Simulation summary

tetragonal Ir4Nb3V (I4/mmm)
functional: BEEF-vdW
remark: doubtful: it includes the strain energy of another functional's geometry
mixing energy relative to NbIr and VIr in the P4/mmm structure: 21.47 meV atom⁻¹